| Crystal | Symmetry | System | Functional | Remark | Result |
|---|---|---|---|---|---|
| InVSbF₆ | P3, no. 143 | uud spin arrangement | LDA | - | highest spin moment of any atom 2.280 μB; total energy difference ΔE relative to the FM-initialised state 0.029 meV per V atom |
| ordered TiBr₂.₅Cl₀.₅ | Amm2, no. 38 | in the unit cell of Zr₂Br₅Cl | r²SCAN+D3(BJ) | doubtful: two programs disagree under rVV10 | highest spin moment of any atom 0.875 μB |
| Pu2SOF2 | P-4m2 | P-4m2 order with 100% unlike pairs | r²SCAN | - | highest spin moment of any atom 4.545 μB; energy relative to the P4̄m2 ordering with 33% unlike pairs -188.4 meV/atom |
| Zn₂Cr₄CP | P3̄m1, no. 164 | - | PBEsol | doubtful | highest spin moment of any atom 0.118 μB |